{"compound": "zinc-blende InP", "system": "oxygen substitutional on phosphorus (OP), charge 0, spin 1/2, about Td symmetry, nucleus: P with 4 In at 2.56 Å, 10.22 Å from the atom with the most spin, mean of 4 alike", "method": "HSE06 hybrid DFT", "remark": "the isotropic part lacks core polarization", "isotropic hfcc a(³¹P) [MHz]": 3.65, "b(³¹P) (A∥ = a + 2b) [MHz]": 0.07}
{"compound": "zinc-blende GaP", "space_group": "F-43m", "system": "vacancy of Ga next to a vacancy of P, charge +2, spin 1, about Cs symmetry, nucleus: P with 4 Ga at 2.36 to 2.37 Å, 7.63 Å from the atom with the most spin, mean of 2 alike", "method": "DD-PBE0 on HSE06 geometries", "remark": "the isotropic part lacks core polarization", "isotropic hfcc a(³¹P) [MHz]": 13.1, "b(³¹P) (A∥ = a + 2b) [MHz]": 6.88}